Calculated properties

We ran HSE06 on Rh on the Hf site in monoclinic hafnium dioxide (total spin moment of 1 μB in the -2 charge state and 0 μB in the -3 charge state, with a metastable structure in the -2 charge state) (remark: such energies were too low in their lab check) and found that its vertical emission energy if radiative (electron capture at charge -2) is 0.62 eV and its vertical photoionization energy (electron release from charge -3) is 2.50 eV.